DFT results

Q: What does HSE06 give for tetragonal ZnBeSnSiN₄ in I4̄, tetragonal?
A: The computed least direct gap is 3.53 eV and the computed band gap with spin-orbit coupling is 3.52 eV.